Computed values

Formula, Space group, System, Method, Remark, Result
isolated Ca⁰–Ir⁰ atom pair, -, "lowest electronic state found, relative to the separate atoms", scalar-relativistic MP2, not checked against measurements, E_int at R = 0.8 Å 384.8 eV; E_int at R = 0.9 Å 228.5 eV
zinc-blende AlAs, F-43m, "vacancy of As, charge -1, atom: As with 4 Al at 2.44 to 2.48 Å, 4.0 Å from the defect", PBEsol ΔSCF on r2SCAN geometries, such values missed their lab check, As 3d core-level shift relative to the perfect crystal -0.42 eV
gaseous SiF(NMe2)3⁺, -, "doublet, cation of: tris(dimethylamino)fluorosilane", ωB97X-D3(BJ), -, lowest spin population (Hirshfeld) on an individual dimethylamide ligand 0.00; highest dimethylamido-group spin population (Hirshfeld) 0.48
the reaction Al(CH3)3* + TiI4* → Al(CH3)3I* + TiI3* on Al-terminated Al3Ti(110), -, -, optB88-vdW//rev-vdW-DF2, "the same calculation in rev-vdW-DF2 missed its lab check; close to its periodic image, so may depend on the cell's size; the path may rise further; a much lower path may exist; only an estimate, as no saddle converged", energy barrier measured from the isolated adsorbed reactants 1.69 eV
"shorted BaTiO₃ FeCAP (P4mm phase, (001) orientation) with RuO₂-terminated SrRuO₃(001) on both sides", -, "21 cation planes thick, ending in BaO, cubic perovskite SrRuO3 strained to fit the film, abrupt single-domain model, planes counted from the interface that the polarization points away from", r2SCAN+rVV10, not checked against measurements, g(EF) for cation layer 7 7.5e-07 per eV per cation; g(EF) for cation layer 8 2.5e-06 per eV per cation; g(EF) for cation layer 9 3.9e-08 per eV per cation; g(EF) for cation layer 10 7.2e-08 per eV per cation; g(EF) for cation layer 11 8.7e-09 per eV per cation; g(EF) for cation layer 12 1e-06 per eV per cation
AlN, -, "P at the Al position (PAl), charge -2, P relaxed off the site, no free-carrier scattering, 1e20 defects/cm³, averaged over directions", HSE06 (partly with r2SCAN force constants) + T-matrix and Boltzmann transport, the same calculation in r2SCAN missed its lab check on dopants that give free carriers; the defect's scattering is probably a little low, phonon thermal conductivity degradation (T = 300 K) 71 %; additional thermal resistivity at 300 K 7.4 m K/kW
the gas-phase reaction TaF5(py) → TaF5 + pyridine, -, py: pyridine, ωB97M(2)//PBE0-D3(BJ), not checked against measurements, bond dissociation enthalpy (BDE) at 298 K 145.1 kJ mol⁻¹
"Sr₃Ti₂O₇:Pb (Ruddlesden-Popper structure, 4 Pb in place of Sr per 2 f.u.)", -, "lowest arrangement found, stress-free, space group C2/m", r2SCAN+rVV10, not checked against measurements; functionals give different space groups, mean Pb–X distance (X = bonded atom) 2.471 Å; min. Pb bond length 2.379 Å; effective co-ordination number of lead 5; maximum atomic displacement of Pb relative to its ideal position 0.17 Å; mean Sr–X distance (X = bonded atom) 2.757 Å; min. Sr bond length 2.699 Å
clean Ru(0001) surface, -, "reaction Ru(EtCp)2 → C14H17Ru* + H* (by C-H scission; Ru(EtCp)2 = bis(ethylcyclopentadienyl)ruthenium) at a full inhibitor layer of 1,3-dimethylimidazol-2-ylidene (bound by IMe → C5H7N2* + ½ H2; 3.8 per nm²), less one molecule per cell,, 1.57 nm² cell, gas at 10 Pa", transition-state theory on optB88-vdW//r2SCAN+rVV10, not checked against measurements; with estimated vibrations, "Arrhenius activation energy at 250 °C, relative to the adsorbed state 1.01 eV; log10 of the first-order rate constant for reaction of the adsorbed species, in s⁻¹, at 250 °C 3.1; lg(k_rev/s⁻¹), T = 250 °C 8.1; decadic logarithm of the reaction probability per incident molecule at 250 °C -4.7"
SrNb₄O₆, "P4/mmm, No. 123", r2SCAN structure, PBEsol + Boltzmann transport with a constant mean free path, not checked against measurements, "transverse orbital magnetoresistance Δρ/ρ at Bλ = 100 T nm (averaged over three axes) 2.3 %; transverse orbital magnetoresistance Δρ/ρ at Bλ = 1000 T nm (averaged over three axes) 96 %; longitudinal orbital magnetoresistance Δρ/ρ at Bℓ = 100 T nm, averaged over three axes 1.3 %; longitudinal orbital magnetoresistance Δρ/ρ at Bℓ = 1000 T nm, averaged over three axes 17 %"
clean Mo(110) surface, -, "reaction C7H5O* + H2 → benzaldehyde + H* at a full inhibitor layer of benzaldehyde (bound by benzaldehyde → C7H5O* + ½ H2; 2.0 per nm²), 1.54 nm² cell", optB88-vdW//r2SCAN+rVV10, r2SCAN+rVV10 missed its lab check on layers' densities and losses; a barrierless path may exist; the saddle covers only part of the step; the saddle may be that of another motion; the top comes before the co-reactant splits, reaction barrier from the adsorbed state 0.14 eV; apparent activation energy relative to the separated reactants -0.02 eV; maximum activation energy from any minimum along the reaction path 0.85 eV
Ni, "Fm-3m, No. 225", "atomic S adsorbate on the (111)-oriented surface, unreconstructed, with the A step (close-packed, with a square microfacet), on the vicinal (557) surface with terraces 12.0 Å wide, one S per 7.3 Å of step", r2SCAN+rVV10 on rescaled PBEsol geometries, "not checked against measurements; a single point with large forces left, so relaxing it would change the energy", "energy gain on moving from the preferred terrace site to the preferred step site (positive if more stable at the step) 0.61 eV; step energy change Δβ per unit length (S moved from terrace to step) -83 meV/Å; log10 of the step-to-terrace site occupancy ratio (most stable site of each, dilute Boltzmann estimate at 25 °C) 10.3; log10 of the step-to-terrace site occupancy ratio (most stable site of each, dilute Boltzmann estimate at 200 °C) 6.5; log10 of the step-to-terrace site occupancy ratio (most stable site of each, dilute Boltzmann estimate at 400 °C) 4.6"
"Si(OH)₃-NH₂ + NH₄⁺/HF₂⁻ reaction in water (Si–N cleavage, silicon nitride cluster model)", -, "3 further explicit waters, etchant at 1 mol/L, its parts already together, associative path", ωB97M-V/SMD//B3LYP-D4, this method missed its lab check; ωB97M-V's Si-N barriers are far below those from measured etch rates, Gibbs free energy barrier at 25 °C (largest rise from the reactants or any preceding minimum) 20.4 kJ mol⁻¹; common logarithm of the transition-state theory (TST) rate per bond per second with 1 molar pre-associated etchant at 25 °C 9.2
wurtzite CdS, "P6₃mc, No. 186", Mo interstitial defect (Moᵢ), r2SCAN+rVV10, -, "net atomic charge of Mo from Bader analysis, defect charge state +3 1.41 e; net atomic charge of Mo from Bader analysis, defect charge state +1 0.74 e; net atomic charge of Mo from Bader analysis, defect charge state 0 0.88 e"
β-Ga₂O₃, -, "pair made of a Ga vacancy and a H interstitial defect (V_Ga–Hᵢ), charge -2, on the Ga site with 4 O at 1.84 to 1.87 Å, the Ga site with 4 O at 1.84 to 1.87 Å and the Ga site with 4 O at 1.84 to 1.87 Å, atom: Ga with 6 O at 1.94 to 2.02 Å, part of the defect", PBEsol ΔSCF on r2SCAN geometries, "such values missed their lab check, which had only other elements", Ga 2p core-level shift with respect to the site-averaged pristine bulk value -0.75 eV
"OH-terminated SiO₂(101) (α-cristobalite, single silanols, 4.9 OH nm⁻²)", -, "etch step (*O)2SiF2 + PF3(g) → (*O)SiF3 + *OPF2 (PF3 breaking the Si-O back bond; once the site has reacted with 1 HF), 1.63 nm² cell", HSE06-D3(BJ)//r2SCAN+rVV10, r2SCAN+rVV10 missed its lab check on barriers, "activation energy Ea with respect to the adsorbed reactant state 2.10 eV; ETS (relative to separated reactants) 1.80 eV; reverse barrier height 1.37 eV; Ea,overall (largest value of later-state energy minus earlier-state energy) 2.10 eV"
amorphous In-Zn oxide (In:Zn = 1:3), -, "O atom (bonded to 4 Zn at 1.97 to 2.02 Å), defect-free, quenched sample 3", LAK on r2SCAN geometries, such values missed their lab check; a learned potential made the glass, ¹⁷O quadrupolar coupling constant C_Q -2.14 MHz
"native oxide of molybdenum, modeled as amorphous MoO₃ with 4.1 OH per nm²", -, "reaction SiMe2(NMe2)2 → SiMe2(NMe2)* + NMe2* (SiMe2(NMe2)2 = bis(dimethylamino)dimethylsilane), 1.46 nm² cell", HSE06-D3(BJ)//r2SCAN+rVV10, r2SCAN+rVV10 missed its lab check on barriers; a structure isn't fully relaxed; one patch of a glass that a learned potential made, apparent activation energy relative to the separated reactants 0.31 eV
the reaction P2* → 2 P* on Ir(211), -, -, rev-vdW-DF2, not checked against measurements; a pose with a barely broken bond is lower, ΔE_rxn (species adsorbed separately) -1.47 eV
SiClI3 adsorbed on Si-terminated Mo5Si3(110), -, -, optB88-vdW//rev-vdW-DF2, "the same calculation in rev-vdW-DF2 missed its lab check; some starts fell apart, so it may be short-lived", "adsorption energy ΔE_ads (exothermic negative) -2.47 eV; energy of formation from HCl(g), SiH₄(g), HI(g) and H₂(g) -5.31 eV"
wurtzite ZnO, P63mc, "interstitial O, charge +1, spin 1/2, about C1 symmetry, nucleus: Zn with 4 O at 1.91 to 2.07 Å, 2.07 Å from the atom with the most spin", HSE06 hybrid DFT, the isotropic part lacks core polarization, ⁶⁷Zn principal hyperfine coupling constant (smallest in magnitude) -4.33 MHz; ⁶⁷Zn principal hyperfine coupling constant (intermediate in magnitude) -10.5 MHz; principal component of A(⁶⁷Zn) with the largest absolute value -11.7 MHz
intermediate 1 in the scission of the Si-Ge bond of SiGe (cluster model Si(GeH₃)F₂-GeH₃) by the OH⁻ anion in an aqueous medium, -, "3 further explicit waters, etchant at 1 mol/L, associative path; at this point: adduct", B3LYP-D4/C-PCM, -, d(Si–Ge) for the bond to the leaving group 2.405 Å; silicon–oxygen distance in the new bond 1.700 Å; new bond–leaving group bond angle 119 deg
the reaction HCHO* → HCO* + H* on W(110), -, -, rev-vdW-DF2, -, "C–H distance in the transition state, breaking bond 1.61 Å; ν_imag of the transition state (magnitude, slab frozen) 936 cm⁻¹; total net Bader charge of the adsorbed species in the TS geometry -1.23 e; ZPE(TS) − ZPE(reactant state) -0.12 eV"
dissociative ionization of gas-phase RhCl₃ by electron impact to give RhCl₂⁺ + Cl + 2e⁻, -, -, CCSD(T)//ωB97X-D3(BJ), not checked against measurements; a ground state's spin is unsure, thermochemical reaction threshold ΔE(0 K) 12.19 eV
gas-phase reaction TaF4(SH) → TaF4 + SH, -, -, PBE0-D3(BJ), -, "R(Ta-S_LG) in the reactant, LG = leaving group 2.363 Å; sum of Wiberg-Mayer bond orders to the leaving ligand 1.12; relaxed bond force constant k_relaxed for the bond that dissociates 239 N/m; net Bader charge on the leaving group in the reactant -0.41 e; electronic dissociation energy with fragments kept at their geometries in the reactant 377 kJ mol⁻¹"
gaseous NF, -, name: nitrogen monofluoride, ωB97X-D3(BJ), -, ZPVE 0.075 eV; vibrational frequency (harmonic) 1208 cm⁻¹
"Si DB backed by three O atoms near the Si₀.₇₅Ge₀.₂₅(001)/SiO₂ interface, Si₀.₇₅Ge₀.₂₅ strained to Si", -, "3.6 Å into the amorphous SiO2 from interface 2, total charge 0, reaction: Si-H → bare Si + H on a nearby anion", r2SCAN meta-GGA, one path at one site in one model; only H's modes are counted; the same calculation in HSE06 missed its lab check, "zero-point energy correction to the forward activation energy, with hydrogen -0.080 eV; zero-point energy contribution to the forward reaction barrier for deuterium -0.057 eV; zero-point shift of the backward barrier, protium -0.144 eV; zero-point energy correction to the reverse barrier for deuterium -0.102 eV; ΔZPE of reaction for H 0.064 eV; ZPE correction to ΔE_rxn with D in place of H 0.045 eV"
CH3 adsorbed on Al-terminated θ-CuAl2(001) precovered with 8.2 CH3 per nm², -, 1.46 nm² cell, optB88-vdW//rev-vdW-DF2, "the same calculation in rev-vdW-DF2 missed its lab check on clean surfaces; the surface itself rearranges; the layer rearranges into a higher form than its reference, and a lower one may exist", adsorption energy ΔE_ads (exothermic negative) -1.29 eV; change in E_ads with respect to the pristine surface (positive = less strongly bound) 1.00 eV
SiBr₂ adsorbate on (021)-oriented C49 TiSi₂ terminated by its Si plane (lattice constants a < c < b), -, -, r2SCAN+rVV10//rev-vdW-DF2, "the same calculation in rev-vdW-DF2 missed its lab check on binding energies; some starts fell apart, so it may be short-lived", "ΔG_ads (harmonic approximation, 200 °C, 10 Pa) -1.21 eV; ΔG_ads (harmonic approximation, 300 °C, 10 Pa) -0.95 eV; ΔG_ads (harmonic approximation, 400 °C, 10 Pa) -0.69 eV"
gas-phase reaction Si(NEtMe)(OMe)3 → Si(NHMe)(OMe)3 + C2H4, -, -, PBE0-D3(BJ), not checked against measurements, ΔH_298K for the reaction 91.5 kJ mol⁻¹; reaction entropy at a temperature of 298 K and a pressure of 1 bar 174 J/(mol K)
amorphous gallium-zinc oxide (1:1 Ga:Zn), -, "Ga atom (bonded to 4 O; 3.72 Å from the defect) at an O vacancy holding one H (charge +1; as H on metal; the missing O was bonded to 2 Ga and 1 Zn; nearest metals Zn at 1.9 Å, Ga at 2.1 Å, Ga at 2.2 Å, Ga at 3.2 Å and Zn at 3.2 Å)", r2SCAN meta-GGA, such values missed their lab check; a learned potential made the glass, ⁷¹Ga C_Q 14.7 MHz; EFG tensor asymmetry 0.75
gas-phase dissociative ionization e⁻ + AlH(NEtMe2) → Al(NEtMe2) + H⁺ + 2 e⁻, -, -, PBE0-D3(BJ)//ωB97X-D3(BJ), not checked against measurements, thermochemical reaction threshold ΔE(0 K) 16.55 eV